Simulation summary

Calculations on Li on Ga's site next to Sn on Ga's site in β-Ga2O3 (space group C2/m) (charge 0, spin 1/2, on the Ga site with 6 O at a mean 2.00 Å and the Ga site with 6 O at a mean 2.00 Å, about C1 symmetry, nucleus: Ga with 6 O at 1.93 to 2.05 Å, 2.05 Å from the atom with the most spin) with HSE06 (remark: the isotropic part lacks core polarization) yield a ⁶⁹Ga principal hyperfine coupling constant (smallest in magnitude) of -44.1 MHz, an intermediate-magnitude principal value of the ⁶⁹Ga hyperfine tensor of -44.5 MHz and a ⁶⁹Ga A-tensor eigenvalue of largest magnitude of -45.6 MHz.
Calculations on a gain peak (mostly the symmetric B-H stretch of BH2 bonded to two Ge) in the infrared difference spectrum (after less before, reacting groups only, field normal to the surface, 20 cm-1 line width) of the step B2H6(g) → BH3* + BH3(g) (at two bonded surface atoms (bare Ge and bare Ge)) on otherwise H-passivated (110) surface of Ge (1.4 nm² cell) with r²SCAN+rVV10 (remark: the product may have lower forms) yield a harmonic wavenumber of 2538 cm⁻¹.
With r2SCAN, we obtain for decohesion at a (111) layer of interstitial hydrogen atoms in Rh (rhodium metal) (space group Fm-3m) (31.98 H per nm² or 2 per primitive cell of the plane, neutral cell, cut between atomic planes 2.19 Å apart, with H in the crystal before cleaving) (remark: the guests' form in the crystal is probably only metastable) a net Bader charge of hydrogen of -0.08 e, a minimum H-Rh distance of 1.958 Å and an expansion perpendicular to the sheet of 0.56 Å.
With HSE06, we obtain for F on O's site next to Li on Zn's site in InGaZnO4 (space group P2/m) (with its cations ordered, on the O site with 3 In + 1 Zn neighbours at a mean 2.12 Å, net spin 1 μB at charge +1 and 0 μB at charge 0, in a metastable form at charge +1) (remark: such barriers missed their lab check, and real ones can be far lower) a classical electron trapping barrier from configuration-coordinate potential energy curves, defect charge +1 before capture of 0.48 eV.